Calculated properties

LDA predicts that Mg3Hf2ZrIr3Al3 in Imm2 (remark: doubtful: it includes the strain energy of another functional's geometry) has an energy relative to the composition-weighted average of MgZrIrAl and MgHfIrAl in their F-43m forms of -0.117 meV per atom.